| compound | space group | theory | tuned fraction of short-range exact exchange [%] | spread of the WF selected for tuning [Å²] |
|---|---|---|---|---|
| Na4GaAlTa2O10 | Pmc21 | an optimally tuned hybrid (PBE-based) | 31.7 | 0.90 |